DFT results

formula; system; theory; remark; formation energy with the electron reservoir at the electrode Fermi level and N2 molecules as the atomic reservoir [eV]
interstitial N in a stack of orthorhombic Hf0.5Zr0.5O2 between TiN(111) electrodes with 5.6 more O per nm²; 1.4 Å from the electrode's outer plane at interface 2, 6.3×10¹³ per cm²; PBEsol; "one site in one model; the defect moves or rebonds away from this site; not checked against measurements"; -1.24